DFT results

HSE predicts that cubic YZr3N4 [No. 221] has a density of states within about 0.4 eV of the Fermi energy of 0.244 states/eV per atom.

GGA-PBEsol predicts that CsRhSe2 [P-3m1] has a second-order elastic constant C13 of 33.83 GPa, a second-order elastic constant C33 of 98.54 GPa, a second-order elastic constant C44 of 27.51 GPa, a ν_VRH of 0.276, a speed of sound (longitudinal, polycrystalline) of 3.895 km s⁻¹ and a transverse elastic wave velocity in the polycrystal of 2.166 km s⁻¹.

v2-sregTM predicts that orthorhombic Sc2SbBi [No. 57] has a computed Eg of 0.00 eV.

SevenNet-l3i5 (machine-learned potential) predicts that a neutral Se vacancy (4-fold site) in triclinic Bi2Se3 (bismuth(III) selenide) [No. 2] (in the bismuth-rich limit, using a cell of 30 atoms) has a ΔEf of 0.70 eV.